DFT results

compound & space group & method & remark & result \\
\hline
Hf2Al2NbN5 & R-3m & PET-OMat-S (machine-learned potential) & - & V/N 10.4 Å³ per atom \\
BaPb2Ta2O8 & R3m & DFT-PBEsol & without LO-TO splitting & maximum zone-center phonon frequency (no LO-TO splitting) 894 cm-1 \\